DFT results

1. zinc-blende GaAs in F-43m, Si on As's site next to Si on As's site, charge -1, spin 1/2, about C2v symmetry: r2SCAN on HSE06 geometries (remark: probably depends on the cell's size) combined contribution of all arsenic atoms to the net spin magnetisation 0.53 electrons, combined contribution of all gallium atoms to the net spin magnetisation 0.23 electrons, combined contribution of all silicon atoms to the net spin magnetisation 0.24 electrons